Simulation summary

r2SCAN+rVV10 gives perovskite SrTiO3 with 1 Ga for Ti and 1 F for O in 4 formula units (lowest arrangement found, stress-free, space group Pm, pseudocubic axes a ≤ b ≤ c) (remark: not checked against measurements; omits the quantum motion that keeps real SrTiO3 non-polar; includes local shifts around the defects) a mean polar off-centring of titanium along the a axis of 0.010 Å, a mean polar displacement Δ_Ti along b of 0.000 Å and an average c-axis polar displacement of titanium atoms of 0.101 Å.
GGA-PBEsol predicts that SrTiO<sub>3</sub> (perovskite, 4 f.u. cell, 3 Ba in place of Sr) (lowest arrangement found, (110) film at 0% biaxial strain, space group Pm, pseudocubic axes a ≤ b) (remark: not checked against measurements; for one orientation of the dopants; omits the quantum motion that keeps real SrTiO3 non-polar; includes local shifts around the defects) has a mean polar off-centring of titanium along the a axis of 0.091 Å, a mean polar displacement Δ_Ti along b of 0.091 Å and an average c-axis polar displacement of titanium atoms of 0.089 Å.